DFT results

Calculations on hexagonal MnCa6N5 [P63/mcm, #193] with r2SCAN meta-GGA yield a B/G of 1.99, a longitudinal speed of sound of 6.85 km s⁻¹, a transverse sound velocity of 3.76 km s⁻¹, an average speed of sound of 4.19 km s⁻¹, a characteristic Debye temperature Θ of 485 K and a minimum lattice thermal conductivity of 1.2 W/m·K. With r2SCAN meta-GGA, we obtain for orthorhombic GaCuCl4 [Pna21, #33] a B/G of 1.45, a longitudinal speed of sound of 2.44 km s⁻¹, a transverse sound velocity of 1.46 km s⁻¹, an average speed of sound of 1.62 km s⁻¹, a characteristic Debye temperature Θ of 164 K and a minimum lattice thermal conductivity of 0.35 W/m·K. Calculations on cubic Ga4Co4Ca3 [I-43m, #217] with r2SCAN meta-GGA (remark: metallic, and in good metals electrons carry most of the heat) yield a B/G of 1.85, a longitudinal speed of sound of 4.95 km s⁻¹, a transverse sound velocity of 2.78 km s⁻¹, an average speed of sound of 3.09 km s⁻¹, a characteristic Debye temperature Θ of 350 K and a minimum lattice thermal conductivity of 0.84 W/m·K. With r2SCAN+rVV10, we obtain for monoclinic NpS3 [P21/m, #11] a B/G of 1.86, a longitudinal speed of sound of 3.23 km s⁻¹, a transverse sound velocity of 1.81 km s⁻¹, an average speed of sound of 2.01 km s⁻¹, a characteristic Debye temperature Θ of 209 K and a minimum lattice thermal conductivity of 0.46 W/m·K. Calculations on tetragonal Al8Cr4Th [I4/mmm, #139] with r2SCAN meta-GGA (remark: metallic, and in good metals electrons carry most of the heat) yield a B/G of 1.16, a longitudinal speed of sound of 6.46 km s⁻¹, a transverse sound velocity of 4.08 km s⁻¹, an average speed of sound of 4.49 km s⁻¹, a characteristic Debye temperature Θ of 525 K and a minimum lattice thermal conductivity of 1.3 W/m·K. Calculations on ThCd3 [P63/mmc] with r2SCAN meta-GGA (remark: metallic, and in good metals electrons carry most of the heat) yield a B/G of 3.61, a longitudinal speed of sound of 3.25 km s⁻¹, a transverse sound velocity of 1.46 km s⁻¹, an average speed of sound of 1.65 km s⁻¹, a characteristic Debye temperature Θ of 168 K and a minimum lattice thermal conductivity of 0.40 W/m·K. With r2SCAN meta-GGA, we obtain for tetragonal Al2Ir2FeTi2Mg [P-4m2, #115] (remark: metallic, and in good metals electrons carry most of the heat) a B/G of 1.93, a longitudinal speed of sound of 5.58 km s⁻¹, a transverse sound velocity of 3.09 km s⁻¹, an average speed of sound of 3.44 km s⁻¹, a characteristic Debye temperature Θ of 421 K and a minimum lattice thermal conductivity of 1.1 W/m·K. Calculations on orthorhombic Pd4Si [Fdd2, #43] with r2SCAN meta-GGA (remark: metallic, and in good metals electrons carry most of the heat) yield a B/G of 6.74, a longitudinal speed of sound of 4.37 km s⁻¹, a transverse sound velocity of 1.54 km s⁻¹, an average speed of sound of 1.75 km s⁻¹, a characteristic Debye temperature Θ of 210 K and a minimum lattice thermal conductivity of 0.67 W/m·K. Calculations on Mg2CrO2(BO3) [Pbam] with r2SCAN+U yield a B/G of 1.77, a longitudinal speed of sound of 9.01 km s⁻¹, a transverse sound velocity of 5.12 km s⁻¹, an average speed of sound of 5.69 km s⁻¹, a characteristic Debye temperature Θ of 804 K and a minimum lattice thermal conductivity of 2.4 W/m·K. With r2SCAN meta-GGA, we obtain for Ti2Cr4Si5 [Ibam] (remark: metallic, and in good metals electrons carry most of the heat) a B/G of 1.20, a longitudinal speed of sound of 8.00 km s⁻¹, a transverse sound velocity of 5.03 km s⁻¹, an average speed of sound of 5.54 km s⁻¹, a characteristic Debye temperature Θ of 706 K and a minimum lattice thermal conductivity of 1.8 W/m·K. Calculations on Ba3Sr2InAl5 [P-6m2] with r2SCAN meta-GGA (remark: metallic, and in good metals electrons carry most of the heat) yield a B/G of 1.62, a longitudinal speed of sound of 3.76 km s⁻¹, a transverse sound velocity of 2.19 km s⁻¹, an average speed of sound of 2.43 km s⁻¹, a characteristic Debye temperature Θ of 229 K and a minimum lattice thermal conductivity of 0.45 W/m·K. Calculations on monoclinic Ru2Y2Ge2C [C2/m, #12] with r2SCAN meta-GGA (remark: metallic, and in good metals electrons carry most of the heat) yield a B/G of 1.96, a longitudinal speed of sound of 5.40 km s⁻¹, a transverse sound velocity of 2.97 km s⁻¹, an average speed of sound of 3.31 km s⁻¹, a characteristic Debye temperature Θ of 380 K and a minimum lattice thermal conductivity of 0.94 W/m·K. With r2SCAN meta-GGA, we obtain for HfZrCoNi [Amm2] (remark: metallic, and in good metals electrons carry most of the heat) a B/G of 3.94, a longitudinal speed of sound of 4.45 km s⁻¹, a transverse sound velocity of 1.94 km s⁻¹, an average speed of sound of 2.19 km s⁻¹, a characteristic Debye temperature Θ of 258 K and a minimum lattice thermal conductivity of 0.73 W/m·K. Calculations on Ca3Pt3Ge [C2/m] with r2SCAN meta-GGA (remark: metallic, and in good metals electrons carry most of the heat) yield a B/G of 2.86, a longitudinal speed of sound of 3.59 km s⁻¹, a transverse sound velocity of 1.75 km s⁻¹, an average speed of sound of 1.97 km s⁻¹, a characteristic Debye temperature Θ of 209 K and a minimum lattice thermal conductivity of 0.50 W/m·K. Calculations on tetragonal Ba3SiO5 [I4/mcm, #140] with r2SCAN meta-GGA yield a B/G of 2.08, a longitudinal speed of sound of 4.87 km s⁻¹, a transverse sound velocity of 2.64 km s⁻¹, an average speed of sound of 2.94 km s⁻¹, a characteristic Debye temperature Θ of 343 K and a minimum lattice thermal conductivity of 0.86 W/m·K. Calculations on LaFeSn2 [P-1] with r2SCAN meta-GGA (remark: metallic, and in good metals electrons carry most of the heat) yield a B/G of 2.33, a longitudinal speed of sound of 3.84 km s⁻¹, a transverse sound velocity of 2.01 km s⁻¹, an average speed of sound of 2.25 km s⁻¹, a characteristic Debye temperature Θ of 229 K and a minimum lattice thermal conductivity of 0.51 W/m·K. With r2SCAN meta-GGA, we obtain for trigonal V4SrBaN8 [P-31m, #162] a B/G of 2.01, a longitudinal speed of sound of 6.03 km s⁻¹, a transverse sound velocity of 3.30 km s⁻¹, an average speed of sound of 3.68 km s⁻¹, a characteristic Debye temperature Θ of 446 K and a minimum lattice thermal conductivity of 1.2 W/m·K. With r2SCAN meta-GGA, we obtain for orthorhombic Al3Cu2NiZrSc2 [Amm2, #38] (remark: metallic, and in good metals electrons carry most of the heat) a B/G of 2.21, a longitudinal speed of sound of 6.09 km s⁻¹, a transverse sound velocity of 3.23 km s⁻¹, an average speed of sound of 3.61 km s⁻¹, a characteristic Debye temperature Θ of 424 K and a minimum lattice thermal conductivity of 1.1 W/m·K. Calculations on orthorhombic Sn4Cu2SrBa [Amm2, #38] with r2SCAN meta-GGA (remark: metallic, and in good metals electrons carry most of the heat) yield a B/G of 1.78, a longitudinal speed of sound of 3.75 km s⁻¹, a transverse sound velocity of 2.13 km s⁻¹, an average speed of sound of 2.36 km s⁻¹, a characteristic Debye temperature Θ of 236 K and a minimum lattice thermal conductivity of 0.50 W/m·K. With r2SCAN meta-GGA, we obtain for tetragonal TaAlO4 [I41md, #109] a B/G of 1.84, a longitudinal speed of sound of 7.50 km s⁻¹, a transverse sound velocity of 4.21 km s⁻¹, an average speed of sound of 4.68 km s⁻¹, a characteristic Debye temperature Θ of 641 K and a minimum lattice thermal conductivity of 1.9 W/m·K. With r2SCAN meta-GGA, we obtain for tetragonal FeCuCa2O3Se [P4/nmm, #129] a B/G of 2.01, a longitudinal speed of sound of 5.98 km s⁻¹, a transverse sound velocity of 3.27 km s⁻¹, an average speed of sound of 3.64 km s⁻¹, a characteristic Debye temperature Θ of 449 K and a minimum lattice thermal conductivity of 1.2 W/m·K. Calculations on cupromolybdite (Mo2Cu3O9) with r2SCAN meta-GGA yield a B/G of 1.90, a longitudinal speed of sound of 4.62 km s⁻¹, a transverse sound velocity of 2.57 km s⁻¹, an average speed of sound of 2.86 km s⁻¹, a characteristic Debye temperature Θ of 354 K and a minimum lattice thermal conductivity of 0.94 W/m·K. With r2SCAN+rVV10, we obtain for artroeite (PbAlO2H2F3) a B/G of 2.57, a longitudinal speed of sound of 4.03 km s⁻¹, a transverse sound velocity of 2.04 km s⁻¹, an average speed of sound of 2.29 km s⁻¹, a characteristic Debye temperature Θ of 308 K and a minimum lattice thermal conductivity of 0.93 W/m·K. Calculations on La2Pt4CuZn3 [P-4m2] with r2SCAN meta-GGA (remark: metallic, and in good metals electrons carry most of the heat) yield a B/G of 4.45, a longitudinal speed of sound of 3.72 km s⁻¹, a transverse sound velocity of 1.55 km s⁻¹, an average speed of sound of 1.75 km s⁻¹, a characteristic Debye temperature Θ of 196 K and a minimum lattice thermal conductivity of 0.53 W/m·K. With r2SCAN meta-GGA, we obtain for tetragonal Zn4Pt5Nb [P4/mmm, #123] (remark: metallic, and in good metals electrons carry most of the heat) a B/G of 2.57, a longitudinal speed of sound of 4.53 km s⁻¹, a transverse sound velocity of 2.29 km s⁻¹, an average speed of sound of 2.57 km s⁻¹, a characteristic Debye temperature Θ of 314 K and a minimum lattice thermal conductivity of 0.85 W/m·K. With r2SCAN+rVV10, we obtain for MgIn2Se4 [P-42m] a B/G of 2.08, a longitudinal speed of sound of 3.55 km s⁻¹, a transverse sound velocity of 1.92 km s⁻¹, an average speed of sound of 2.14 km s⁻¹, a characteristic Debye temperature Θ of 210 K and a minimum lattice thermal conductivity of 0.44 W/m·K. With r2SCAN meta-GGA, we obtain for tetragonal PdRh6Cr [P4/mmm, #123] (remark: metallic, and in good metals electrons carry most of the heat) a B/G of 1.76, a longitudinal speed of sound of 5.99 km s⁻¹, a transverse sound velocity of 3.40 km s⁻¹, an average speed of sound of 3.78 km s⁻¹, a characteristic Debye temperature Θ of 470 K and a minimum lattice thermal conductivity of 1.2 W/m·K. With r2SCAN+rVV10, we obtain for C8H10N4Se2 [C2/c] a B/G of 1.81, a longitudinal speed of sound of 3.31 km s⁻¹, a transverse sound velocity of 1.87 km s⁻¹, an average speed of sound of 2.08 km s⁻¹, a characteristic Debye temperature Θ of 282 K and a minimum lattice thermal conductivity of 0.82 W/m·K. With r2SCAN meta-GGA, we obtain for monoclinic Al11FeCa [C2/m, #12] (remark: metallic, and in good metals electrons carry most of the heat) a B/G of 1.84, a longitudinal speed of sound of 6.84 km s⁻¹, a transverse sound velocity of 3.84 km s⁻¹, an average speed of sound of 4.28 km s⁻¹, a characteristic Debye temperature Θ of 498 K and a minimum lattice thermal conductivity of 1.2 W/m·K. Calculations on orthorhombic Al4Sc3 [Immm, #71] with r2SCAN meta-GGA (remark: metallic, and in good metals electrons carry most of the heat) yield a B/G of 1.32, a longitudinal speed of sound of 7.48 km s⁻¹, a transverse sound velocity of 4.59 km s⁻¹, an average speed of sound of 5.06 km s⁻¹, a characteristic Debye temperature Θ of 562 K and a minimum lattice thermal conductivity of 1.3 W/m·K. Calculations on triclinic Al2MgCa2Si3O12 [P1, #1] with r2SCAN meta-GGA yield a B/G of 1.63, a longitudinal speed of sound of 8.51 km s⁻¹, a transverse sound velocity of 4.94 km s⁻¹, an average speed of sound of 5.49 km s⁻¹, a characteristic Debye temperature Θ of 741 K and a minimum lattice thermal conductivity of 2.1 W/m·K. Calculations on trigonal Ga5PtLa3O14 [P321, #150] with r2SCAN meta-GGA yield a B/G of 3.14, a longitudinal speed of sound of 5.62 km s⁻¹, a transverse sound velocity of 2.65 km s⁻¹, an average speed of sound of 2.99 km s⁻¹, a characteristic Debye temperature Θ of 376 K and a minimum lattice thermal conductivity of 1.1 W/m·K.